α-cristobalite SiO2(101) with 4.9 single silanols per nm², reaction O-H* + O-WF5* → (O)2WF4* + HF (later ligand exchange; following O-H* + WF6 → O-WF5* + HF; the grafted W is bonded to one O of the surface), 1.63 nm² cell
functional: RPBE//r2SCAN+rVV10
remark: r2SCAN+rVV10 missed its lab check on barriers
activation barrier: 1.87 eV
reverse barrier (from the adsorbed products): 0.40 eV